Simulation summary

optB88-vdW run on BaSrLaRuO6 in R3 finished: largest on-site spin moment = 1.885 Bohr magnetons, ΔE_mix vs. R-3 Ba2LaRuO6 and R-3 Sr2LaRuO6 = 8.396 meV atom⁻¹